| Compound | Symmetry | Method | Result |
|---|---|---|---|
| Ca3PtIn5 | P-62m | r2SCAN | states at Fermi level with spin-orbit coupling 0.36 per eV per atom |
| Y8GaP3Te4 | R-3m, No. 166 | r²SCAN+rVV10 | states at Fermi level with spin-orbit coupling 0.31 per eV per atom |
| FeCoIrAl | F-43m, No. 216 | r2SCAN | states at Fermi level with spin-orbit coupling 0.16 per eV per atom; cohesive energy with spin-orbit coupling 5.35 eV/atom |
| Sc6GaTe2 | P-62m | r2SCAN | states at Fermi level with spin-orbit coupling 0.41 per eV per atom |
| CuTe2Se2 | C2/c | r²SCAN+rVV10 | states at Fermi level with spin-orbit coupling 0.38 per eV per atom |
| IrGa4Al | I4/mcm, No. 140 | r2SCAN | states at Fermi level with spin-orbit coupling 0.39 per eV per atom |
| PdAgSn4 | P4/mmm | r2SCAN | states at Fermi level with spin-orbit coupling 0.38 per eV per atom |
| Pd4Pt5Zn | P4/mmm, No. 123 | r2SCAN | states at Fermi level with spin-orbit coupling 1.34 per eV per atom |
| Ca2Pt4CuAs3 | P-4m2 | r2SCAN | states at Fermi level with spin-orbit coupling 0.43 per eV per atom |
| TiNbWZn | P4mm, No. 99 | r2SCAN | states at Fermi level with spin-orbit coupling 0.86 per eV per atom; cohesive energy with spin-orbit coupling 5.10 eV/atom |
| Ba12Pt2Au5 | C2/m, No. 12 | r2SCAN | states at Fermi level with spin-orbit coupling 0.73 per eV per atom |
| Fe3RhIr12 | P4/mmm, No. 123 | r2SCAN | states at Fermi level with spin-orbit coupling 0.86 per eV per atom; cohesive energy with spin-orbit coupling 6.06 eV/atom |
| HfTa3Mo4 | P4/mmm, No. 123 | r2SCAN | states at Fermi level with spin-orbit coupling 0.98 per eV per atom |
| IrPd | Pmmn, No. 59 | r2SCAN | states at Fermi level with spin-orbit coupling 1.09 per eV per atom |
| V2IrPd | P4/mmm, No. 123 | r2SCAN | states at Fermi level with spin-orbit coupling 0.83 per eV per atom |
| ScTiSnN | P6_3mc, No. 186 | r2SCAN | states at Fermi level with spin-orbit coupling 0.46 per eV per atom |